First-principles data

Q: What does r2SCAN+rVV10 give for Cu1 Mg1 S3 Sc1 (space group R3m)?
A: The isochoric thermal pressure coefficient γ_V at 300 K from r²SCAN is 3.33 MPa/K.

Q: What does r2SCAN give for HfO2 (hafnium dioxide) (space group Pca21)?
A: The isochoric thermal pressure coefficient γ_V at 300 K from r²SCAN is 4.31 MPa/K.